{"compound": "surface reaction BHF_ads → BF_ads + H_ads on single-crystal Mo(111)", "method": "rev-vdW-DF2", "B-H separation at the saddle point for the dissociating bond [angstrom]": 1.71, "magnitude of the imaginary vibrational wavenumber at the saddle point, slab kept rigid [cm-1]": 396, "q_Bader(ads) at the TS [e]": -0.85, "ZPVE correction to the forward barrier height [eV]": -0.08}
{"compound": "H abstraction from adsorbed BH₂OC(CH₃)(CHC(CH₃)(O)), giving BHOC(CH₃)(CHC(CH₃)(O))* + H*, on Cu(111)", "method": "rev-vdW-DF2", "B-H separation at the saddle point for the dissociating bond [angstrom]": 1.86, "magnitude of the imaginary vibrational wavenumber at the saddle point, slab kept rigid [cm-1]": 661, "q_Bader(ads) at the TS [e]": -0.43, "ZPVE correction to the forward barrier height [eV]": -0.11}